Q: What does PBEsol+D3(BJ)-ATM give for zirconium titanate [I$\bar{4}$m2] ((001)-plane biaxial strain: +1%)?
A: The electron effective mass is 0.70 m_e.

Q: What does PBE+D3(BJ) give for Au [Fm-3m]?
A: The density of states within about 0.2 eV of the Fermi level is 0.285 states/eV per atom and the mean Fermi velocity is 13.44 10⁵ m/s.